First-principles data

* outward diffusion of H at the Cu(100) surface, the most weakly bound atom of an adsorbed layer of 15.4 H atoms/nm² (9 per cell), with the others left on the surface, from its most stable site 2.15 to 4.3 Å deep to that up to 2.15 Å deep, no tunneling: rev-vdW-DF2 + harmonic transition-state theory (remark: not checked against measurements; metastable, as a structure with another adatom moved lies lower; the saddle leads to a state with another adatom moved) decadic logarithm of the 200 °C rate coefficient in s⁻¹ 9.9, decadic logarithm of the 300 °C rate coefficient in s⁻¹ 10.4, decadic logarithm of the 400 °C rate coefficient in s⁻¹ 10.8